First-principles data

crystal  symmetry  method  shortest interatomic distance d_min [angstrom]
Pt3Ge  C2/m  DFT-PBEsol  2.445
Mg1 O3 Sn2  P21/m  DFT-PBE  2.014
HfZrO4  P21/c  DFT-PBEsol  2.087
Cu5 Ni1  C2/m  DFT-PBEsol  2.488